When ScCrFeCoO6 (R3) (+2.25% shear strain between [1-100] and [0001]) is calculated with HSE06, the total magnetic moment per atom is 0.8 Bohr magnetons per atom.

We ran LDA on indium gallium aluminum nitride (InGaAl2N4) (P-42m) and found that its computed minimum direct band gap is 1.943 eV.